Task: estimate the GAM result for lithium orthoniobate (Li$_3$NbO$_4$) [I$\bar{4}$2m, no. 121].
Answer: electron effective mass m* 2.69 m_0

Q: What does WC give for rhombohedral YRhF6 [R-3] (remark: doubtful)?
A: The electron effective mass m* is 1.44 m_0.

Q: What does r2SCAN give for Li$_2$SiSe$_2$S [Cc, no. 9] (remark: doubtful)?
A: The electron effective mass m* is 1.13 m_0.

Q: What does PBEsol give for CdZn$_4$Se$_3$Te$_2$ [Imm2, no. 44]?
A: The electron effective mass m* is 0.08 m_0.

Task: estimate the r2SCAN result for SrLa$_2$HfO$_6$ [R3, no. 146].
Answer: electron effective mass m* 0.63 m_0

Task: estimate the LDA result for rock-salt LiCl [Fm-3m].
Answer: electron effective mass m* 0.42 m_0

Q: What does PBEsol give for YInSe$_3$ [P2$_1$/m, no. 11]?
A: The electron effective mass m* is 0.22 m_0.

Q: What does WC give for LiZrPdAl [F$\bar{4}$3m, no. 216]?
A: The electron effective mass m* is 1.02 m_0.

Q: What does vdW-DF-cx give for Zn$_3$SiGe$_2$P$_6$ [C2, no. 5]?
A: The electron effective mass m* is 0.18 m_0.

Q: What does LDA give for ordered Ba$_{0.25}$Sr$_{0.75}$S [P4/mmm, no. 123] (remark: doubtful)?
A: The electron effective mass m* is 0.40 m_0.

Q: What does WC give for Ba$_2$CaF$_6$ [Immm, no. 71]?
A: The electron effective mass m* is 0.51 m_0.

Task: estimate the optB88-vdW result for K$_2$NaLiTeSe [I2$_1$2$_1$2$_1$, no. 24] (remark: doubtful: the cell isn't fully relaxed).
Answer: electron effective mass m* 0.23 m_0